* Bi3SbSe6 (R3m): HSE06+D3 formation energy per atom -0.38 eV atom⁻¹
* strontium vanadium tungsten oxide (Sr24VW7O48) (P-1, triclinic): r2SCANh formation energy per atom -2.95 eV atom⁻¹
* Ba16Hf7WO32 (P4/mmm): PBE0 formation energy per atom -3.15 eV atom⁻¹
* Pd4SiSb (Pnma): r2SCANh formation energy per atom -0.59 eV atom⁻¹
* Ag2GeS3 (P21/c, monoclinic): DFT-r2SCAN formation energy per atom -0.29 eV atom⁻¹ [lab value: Ag2GeS3 (Cmc21): formation enthalpy -198 kJ/mol (298 K, EMF)]
* intermetallic Li5Sn2Bi (I4/mmm, tetragonal): r2SCAN+rVV10 formation energy per atom -0.44 eV atom⁻¹
* Fe2Co5 (C2/m): DFT-r2SCAN formation energy per atom -0.12 eV atom⁻¹
* intermetallic Hf2Ta2Rh (I4/mmm, tetragonal): DFT-r2SCAN formation energy per atom -0.37 eV atom⁻¹
* PtSb7Te16F48 (P1, triclinic): r2SCAN+rVV10 formation energy per atom -1.92 eV atom⁻¹
* hexagonal InGaO3: r2SCAN+rVV10 formation energy per atom -2.03 eV atom⁻¹
* Ti3SbH (Pm-3m, cubic): DFT-PBEsol formation energy per atom -0.54 eV atom⁻¹
* bismuth ruthenium tantalum oxide (Bi7Ru16TaO48) (P-31m, trigonal): DFT-r2SCAN formation energy per atom -1.24 eV atom⁻¹